First-principles data

Formula	Symmetry	Case	Functional	Remark	Defect formation enthalpy ΔHf [eV]
Ru1 S1	-	neutral vacant ruthenium site in a sheet, 36-atom cell, Ru-rich	HSE06	doubtful: it includes the strain energy of another functional's geometry	1.3
Mo2 Nb1 W5	I4/mmm	neutral niobium-on-molybdenum antisite, 32-atom cell, from the pure elements	PBEsol	-	-0.2
Ta1 Te8 V3	P-6m2	neutral native vanadium interstitial, 36-atom cell, from the pure elements	rVV10	-	0.6
Nb3 V8 Zr1	P3m1	neutral niobium-on-vanadium antisite (site 1 of 4), 36-atom cell, from the pure elements	r2SCAN	-	0.3
Br1 I1 Pb1	R-3m	neutral interstitial copper, 24-atom cell, from the pure elements	MACE-MPA-0+D3(BJ) (machine-learned potential)	doubtful	1.1
BaMnS2O8	P321	neutral O vacancy (3-fold site), 36-atom cell, from the pure elements	r2SCAN+rVV10	doubtful: it includes the strain energy of another functional's geometry	2.9
Ba1 K2 O9 Ta3	P-3m1	neutral native barium interstitial, 30-atom cell, from the pure elements	rVV10	doubtful: it includes the strain energy of another functional's geometry	5.5
In5 Sn3	P4/mmm	neutral vacant indium site (site 2 of 3), 32-atom cell, Sn-rich	PBEsol	-	0.4
S1 Te1 W1	P-6m2	neutral interstitial hydrogen, 24-atom cell, from the pure elements	r2SCAN	doubtful: it includes the strain energy of another functional's geometry	0.4
Au1 In2 Ni2	P3m1	neutral vacant nickel site (next to 4 Au, 4 In and 3 Ni), 30-atom cell, from the pure elements	r2SCAN	-	0.4
O5 Sc2 Si1	I41/amd	neutral vacant silicon site, 32-atom cell, from the pure elements	BEEF-vdW	doubtful: it includes the strain energy of another functional's geometry	15.1
NaYO2	C2/c	neutral Na vacancy (site 2 of 2), 32-atom cell, from the pure elements	PET-OMat-S (machine-learned potential)	-	3.0